[r2SCAN+rVV10] nisbite (NiSb2): E_f = -0.2 eV/atom [experiment: formation enthalpy = -74.1 kJ/mol, or -0.256 eV/atom (ε)]
[r2SCAN+U+rVV10] Tl2MnBr5 [P3]: E_f = -0.9 eV/atom
[r²SCAN] AlCo2FeMn4 [#129]: E_f = -0.2 eV/atom
[r²SCAN] Ta3Mn2SiC [Fd-3m]: E_f = -0.5 eV/atom
[r2SCAN+U+rVV10] FeI3 [#148]: E_f = -0.3 eV/atom
[r2SCAN+rVV10] Sr2MgO2Cl2 [P21/m]: E_f = -2.9 eV/atom
[r²SCAN] zinc-blende InP [#216]: E_f = -0.4 eV/atom [experiment: formation enthalpy = -22.3 kcal/mol (298 K)]
[r2SCAN+U] Cr5Mn2O12 [#2]: E_f = -2.1 eV/atom
[GGA-PBEsol] Cs2BF4Cl [#140]: E_f = -2.7 eV/atom
[r2SCAN+rVV10] V4SrCs2O12 [#123]: E_f = -2.7 eV/atom
[HSEsol] Cs2LiScP2 [Ibam]: E_f = -0.9 eV/atom
[GGA-PBE] Pt2HfMgSb2 [#122]: E_f = -0.8 eV/atom
[r2SCAN+rVV10] MoGdO4Cl [#12]: E_f = -2.7 eV/atom
[r2SCAN+rVV10] Li2(OH)2·H2O [#40]: E_f = -1.4 eV/atom
[GGA-PBE] Rh5Sc3B2 [#127]: E_f = -0.9 eV/atom
[r2SCAN+rVV10] GdNa3I6 [#5]: E_f = -1.5 eV/atom
[r²SCAN] Hf4AsTe3 [#187]: E_f = -0.8 eV/atom
[r2SCAN+rVV10] Tl2Mg3Te4 [Ibam]: E_f = -0.7 eV/atom
[r²SCAN] TaThN2 [#62]: E_f = -1.5 eV/atom
[r2SCAN+rVV10] YK2CsCl6 [#225]: E_f = -2.3 eV/atom
[r²SCAN] La2PbCaO6 [#14]: E_f = -2.8 eV/atom
[GGA-PBEsol] Pt3Ac2Si [#191]: E_f = -1.0 eV/atom
[r2SCAN+U] CsFeO2 [R-3c]: E_f = -1.8 eV/atom
[HSE] ordered Cs0.25K0.75F [#214]: E_f = -2.7 eV/atom